## aqueous reaction Si(NH2)2F-NH2 + HF + H3O⁺ (Si–N cleavage, silicon nitride cluster model), 3 further explicit waters, etchant at 1 mol/L, its parts already together, associative path
r2SCAN-D4/SMD//B3LYP-D4 results
remark: this method missed its lab check
Gibbs free energy of the fourth intermediate (adduct) relative to the separated reactants at 25 °C: -116.8 kJ mol⁻¹
Gibbs free energy change at 25 °C from the separated reactants to the third transition state (3 H transfers): -115.5 kJ mol⁻¹
Gibbs free energy of the fifth intermediate (adduct) relative to the separated reactants at 25 °C: -179.8 kJ mol⁻¹
ΔG‡ of TS4 (Si–N bond scission) measured from the separated reactants at 25 °C: -127.3 kJ mol⁻¹
Gibbs energy ΔG of the post-reactive complex relative to the reactants at infinite separation (25 °C): -197.5 kJ mol⁻¹

## silicon carbide (SiC) in P63mc, hexagonal, Si vacancy at the C-core 90° basal Shockley partial, 4H polytype, Burgers vector 1/3⟨1-100⟩, line along ⟨11-20⟩, glide plane (0001), core structure: glide set, with the single-period reconstruction, one defect per 12.3 Å of line
dielectric-dependent r2SCAN hybrid on r2SCAN geometries results
remark: the same calculation in r2SCAN missed its lab check in Si; may include the metastable core's own relaxation; a neighbour fills the vacancy at the core or in the bulk
defect–dislocation binding energy at midgap EF, q = 0 at the core and q = +1 in the bulk, positive for attraction: 3.57 eV

## fluorinated monoclinic HfO2(-111) surface (18.3 F/nm²), F atom (bonded to Hf of the surface) of reacted F2 (split into 2 × F (on Hf)), coverage 0.76 per nm²
r2SCAN+rVV10 results
remark: the surface is metastable, as it has a lower form; other products may be lower
adsorbate–substrate bond distance d(F–Hf): 1.89 Å
height relative to the topmost heavy atom of the surface before adsorption: -0.1 Å

## a-Al2O3/a-In3GaZn2O8 stack, O atom (bonded to 2 Al at 1.75 to 1.77 Å and 1 Ga at 2.17 Å; 4.9 Å from the defect's centre; 1.8 Å into the amorphous Al2O3 from the interface) at an O vacancy (charge 0; 2.8 Å into the amorphous In3GaZn2O8 from the interface) in a stack
r2SCAN ΔSCF on HSE06 geometries results
remark: atoms' shifts narrowly missed their lab check; one small model of the interface; includes a wider rearrangement of the stack; includes this model's interface dipole
O 1s core-level shift with respect to the mean binding energy in the interior of a-In3GaZn2O8 without the defect: 0.86 eV